DFT results

1. tetragonal Fe₅Co₂Ni (I4/mmm, No. 139), -1% biaxial strain in the (001) plane: DFT (PBEsol) average DOS within approximately ±0.2 eV of the Fermi level 0.887 states/eV per atom, spin polarization P close to the Fermi level -63.47 %, largest on-site spin moment 2.640 μB, E_strain 1.556 meV atom⁻¹, ⟨σ_∥⟩ (tension positive) -2.062 GPa
2. orthorhombic GeRuSi (Pnma, No. 62): DFT-LDA (remark: doubtful: it includes the strain energy of another functional's geometry) ΔH_f -0.30 eV per atom